Calculated properties

AgMg2InSe4 (space group Cm, No. 8) by HSE06 hybrid DFT => calculated bandgap energy 1.16 eV
BaSr4O5 (space group C2/m, No. 12) by DD-RSH-CAM with spin-orbit coupling => calculated bandgap energy 5.86 eV
Ca5Ni2Sb (space group I4/mcm, No. 140) by r2SCAN meta-GGA => elastic shear modulus 20 GPa, elastic modulus 51 GPa
CaCo15(CO3)16 (space group R-3, No. 148) by r2SCAN+U => volume per atom 9.5 A^3/atom
AgSb4Se7 (space group P-3m1, No. 164) by r2SCAN+rVV10 => formation energy from the elements -0.25 eV per atom
LiCaN (space group Pnma, No. 62) by r2SCAN meta-GGA => calculated bandgap energy 1.91 eV
PrCd3P3 (space group P6_3/mmc, No. 194) by HSE06 with spin-orbit coupling where it matters, averaged at 300 K, over all directions (remark: without spin-orbit coupling) => average hole effective mass (HSE06) 0.42 m0
Bi4Se3S3 (space group Pmc2_1, No. 26) by r2SCAN+rVV10 => calculated density 7.30 g cm⁻³, E_hull (compound itself excluded from the hull) 11 meV atom⁻¹, cohesive energy (E_coh) 3.19 eV per atom
LiPt3 (space group Pm-3m), (110) surface by r2SCAN meta-GGA => surface energy σ 1.85 J m-2
TiV3C (space group Pnma) by r2SCAN meta-GGA => elastic shear modulus 110 GPa, elastic modulus 279 GPa
Sc7NbV8O32 (space group C2) by r2SCAN meta-GGA => net magnetic moment μ 0.00 μ_B/atom
TaNb2Re (space group Immm, No. 71) by r2SCAN meta-GGA => net magnetic moment μ 0.00 μ_B/atom
Tl4TeSe5 (space group P-1) by r2SCAN+rVV10 => net magnetic moment μ 0.00 μ_B/atom
Ba9Ge4O (space group I4/m, No. 87) by r2SCAN+rVV10 => volume per atom 35.5 A^3/atom
CuC2N3 (space group Cmcm, No. 63), (100) surface plane by r2SCAN+rVV10 => surface energy σ 0.19 J m-2
CuZn2GaTe4 (space group I-4, No. 82) by HSE06 hybrid DFT => calculated bandgap energy 1.54 eV
ScPd5 (space group P6/mmm) by r2SCAN meta-GGA => formation energy from the elements -0.34 eV per atom
cubic SrTiO3 (space group Pm-3m) by DD-RSH-CAM with spin-orbit coupling => calculated bandgap energy 4.24 eV; vs experiment: band gap = 3.3 eV (cubic perovskite, indirect, approximate)
lanthanum iron garnet (La3Fe5O12), (110) surface plane, on: anion by r2SCAN+U => H adsorption energy at an anion site -1.52 eV
orthorhombic RuTe2 by r2SCAN meta-GGA => bulk modulus 115 GPa
YMgIn (space group P-62m, No. 189) by r2SCAN meta-GGA => formation energy from the elements -0.53 eV per atom
W3Al2GeSi3 (space group C2, No. 5) by r2SCAN meta-GGA => calculated density 9.93 g cm⁻³, E_hull (compound itself excluded from the hull) 34 meV atom⁻¹, cohesive energy (E_coh) 5.63 eV per atom, electronic DOS g(EF) 0.40 per eV per atom
TiTaN2 (space group P4/mmm, No. 123) by r2SCAN meta-GGA => Wulff shape elongation 1.1, particle flatness (Wulff model) 1, Wulff area fraction of the main facet family 69 %, Wulff-shape surface energy Σγ_hkl A_hkl/ΣA_hkl 1.386 J m-2, E_form (5 nm NP) -1.367 eV per atom, ECS sphericity 0.81
perovskite SrVO3 by r2SCAN+U => net magnetic moment μ 0.20 μ_B/atom
PtS2 (space group R-3m) by HSE06+D3 => calculated direct band gap 1.92 eV, bandgap calculated with spin–orbit coupling (SOC) 1.50 eV, calculated density 7.68 g cm⁻³, E_hull (compound itself excluded from the hull) 29 meV atom⁻¹; vs experiment: PtS2 (P-3m1): band gap = 0.95 eV (layer-type structure), density = 7.66 g/cm³ (298 K)
6H-BaTcO3 (space group P6_3/mmc, No. 194) by r2SCAN meta-GGA => elastic shear modulus 74 GPa, elastic modulus 189 GPa
ScMoO2 (space group P2/c, No. 13) by r2SCAN+rVV10 => volume per atom 13.2 A^3/atom
Fe48ZnSn15 (space group Fmm2, No. 42) by r2SCAN meta-GGA => formation energy from the elements 0.06 eV per atom
Ta2Ni3Ga (space group P6_3/mmc, No. 194) by r2SCAN+rVV10 => maximum local magnetic moment 0.45 μB, magnetisation μ0M 0.36 T, modulus of the electron spin polarization P(EF) 56 %, FM stabilisation energy against the most favourable competing order 10 meV per magnetic atom
Cs2HgTe (space group Fm-3m, No. 225) by r2SCAN+rVV10 => calculated density 5.68 g cm⁻³, E_hull (compound itself excluded from the hull) 12 meV atom⁻¹, cohesive energy (E_coh) 2.14 eV per atom
SbO(PO4) (space group C2/c), (100) surface by r2SCAN+rVV10 => semilocal ionization energy 9.52 eV, depth of the conduction band minimum below the vacuum level in semilocal DFT 5.78 eV
MnPd6Sb (space group P4/mmm, No. 123) by r2SCAN meta-GGA => maximum local magnetic moment 4.27 μB, magnetisation μ0M 0.00 T, modulus of the electron spin polarization P(EF) 0.00 %, FM stabilisation energy against the most favourable competing order -7 meV per magnetic atom